DFT results

| formula | space group | system | method | net spin on the atom (in its Voronoi cell) [electrons] |
|---|---|---|---|---|
| 3C-SiC | - | carbon–silicon divacancy (V_C–V_Si), 3C polytype, charge 0, spin 1, about C3v symmetry, nucleus: Si with 4 C at 1.83 to 1.91 Å, 1.83 Å from the atom with the most spin, mean of 6 alike | PBEsol on HSE06 geometries | 0.015 |
| diamond cubic Si | Fd-3m | vanadium interstitial defect, charge +2, spin 3/2, about Td symmetry, nucleus: Si with 4 Si at 2.35 to 2.36 Å, 5.96 Å from the atom with the most spin, mean of 12 alike | r2SCAN on HSE06 geometries | 0.004 |